First-principles data

Compound & Space group & Case & Functional & Remark & Result \\
\hline
As2 C2 Th3 Y1 & R-3m, #166 & - & anisotropic Eliashberg theory in r2SCAN & - & superconducting transition temperature from anisotropic Eliashberg theory with the r2SCAN functional 0.6 K \\
Ba1 La1 Sb1 Se1 & P4/mmm, #123 & - & HSE06 & - & V/N 35.8 Å³/atom \\
O6 Se2 Te1 & Pa-3, #205 & - & HSE06 & - & calculated Eg 3.12 eV \\
As2 Hg4 I4 Zn1 & I-4, #82 & - & r2SCAN+rVV10 & - & G 6 GPa; modulus of elasticity in tension 16 GPa \\
Li5 O10 Ta3 & P-1, #2 & - & HSE06, on the structure from r2SCAN & - & ε∞ (HSE06) 3.51 \\
tetragonal zircon BiVO4 & - & - & G₀W₀@r2SCAN (with r2SCAN's spin-orbit coupling added) & - & minimum vertical band gap from one-shot GW with spin-orbit coupling 3.95 eV; calculated minimum direct gap minus fundamental gap from G0W0 with spin-orbit coupling 0.00 eV \\
Mg5SiO4 & R-3m & - & r2SCAN, for the best-conducting or the mean polarisation & - & interband onset energy (interband ε₂ = 1, best-conducting or average polarisation) 1.23 eV; ħω_p of the lowest plasmon (most conductive polarisation or polarisation average) 2.85 eV \\
Sb2 Zn1 & P41212, #92 & temperature: 600, bands: hse06, carriers: electrons, doping: 19 & strained cells' stresses (r2SCAN) & - & longitudinal elastic modulus (AMSET input) 77 GPa \\
Nb6 Pb1 Pt1 & Pm-3, #200 & - & r2SCAN & - & bulk modulus B0 186 GPa \\
Na1 Nb1 Te2 & P63/mmc, #194 & (10-14) surface & r2SCAN+rVV10 & - & surface energy per unit area 0.65 J m⁻² \\
Ge2TeI2 & R-3m & - & HSE06+D3 & - & calculated Eg 1.52 eV \\
Au3 Cu3 Nb2 Se8 & R3m, #160 & temperature: 300 & r2SCAN & - & lattice thermal conductivity along the most conductive direction at 300 K (BTE, r2SCAN) 0.64 W/(m·K); directionally averaged lattice thermal conductivity κl at 300 K for a monoisotopic composition (Peierls–Boltzmann equation, r2SCAN) 0.57 W/(m·K); r2SCAN BTE 4ph share of heat-carrying phonon scattering at T = 300 K 29.7 %; mean free path above which phonons carry half of the heat at 300 K (Boltzmann transport, r²SCAN) 20.0 nm; lattice thermal conductivity along the a axis at 300 K from the Boltzmann transport equation with r2SCAN 0.54 W/(m·K); κL along b at 300 K (r2SCAN, phonon BTE) 0.54 W/(m·K) \\
Ni9 O14 & P-1, #2 & - & r2SCAN+U & - & largest atomic magnetic moment 1.67 Bohr magnetons; μ_0M_s 0.00 T; energy by which FM order is favored over the best competing order -86 meV per magnetic atom \\
Cd2Sn2SbP3 & C2 & (111) surface & r2SCAN+rVV10 & - & surface energy per unit area 0.68 J m⁻² \\
Al3 Ga1 Sb8 Te10 Zn12 & P1, #1 & (100) surface & r2SCAN+rVV10 & may be polar & surface energy per unit area 0.57 J m⁻² \\
B4 Ir1 W1 & P-6m2, #187 & - & LDA & - & 58.4 nm reflectivity calculated with time-dependent DFT 38.4 %; 30.4 nm reflectivity calculated with time-dependent DFT 0.96 %; TD-DFT optical penetration depth δp at λ = 58.4 nm 6.0 nm; TD-DFT optical penetration depth δp at λ = 30.4 nm 20.6 nm \\